DFT results

When Nb2Ru3Co in R-3m is calculated with HSE03 (remark: without LO-TO splitting), the highest optical phonon frequency at Γ is 307 cm-1.